I hopping between interstitial positions in Ni2Al3 [P-3m1] (at rest I takes a site of Al and pushes that atom out, at the highest saddle for diffusion along [001], I next to 6 Ni and 7 Al, host Al displaced off the lattice sites) was studied in r²SCAN (remark: rough, from a coarse k-mesh), where its relaxation volume equals 21.9 Å³.